Computed values

crystal; space group; system; theory; result
ordered Sc0.5Al0.5N; P4/mmm; Hf at the Sc position, biaxial ε∥ = +2% on (001), doping level 1/8; GGA-PBE; "unit cell dimension a 3.124 angstrom; unit-cell edge length c 4.300 angstrom; average of the 6 shortest interatomic distances from the doping site 2.177 angstrom; relative variation of the volume per atom 0.158 %"
SnSeS; -; thin (110)-oriented layer, approx. thickness: 8 Å, orientation: {100} (parent cubic basis); GGA-PBEsol; "unit cell dimension a 7.482 angstrom; cell parameter along the b axis 7.482 angstrom; average nearest-neighbor distance 2.557 angstrom; vertical distance between the top and bottom atoms 5.956 angstrom"